DFT results

Q: What does r2SCAN give for zinc-blende MgTe (+1.6% axial strain in the [001] direction)?
A: The lowest optical phonon at the zone centre (negative if imaginary) is 236.7 cm⁻¹, the mean lattice thermal conductivity at 300 K is 19.74 W/(m K), the lattice thermal conductivity across the c axis at 300 K is 19.48 W/(m K), the lattice thermal conductivity along the c axis at 300 K is 20.28 W/(m K) and the mean lattice thermal conductivity at 300 K with a single isotope of each element is 21.00 W/(m K).

Q: What does PET-OMAD-S (machine-learned potential) give for V₂RbCsN₄ (F4̄3m, no. 216) (uniaxially strained by +2% along [110], zero transverse strain)?
A: The lowest optical phonon at the zone centre (negative if imaginary) is 46.30 cm⁻¹.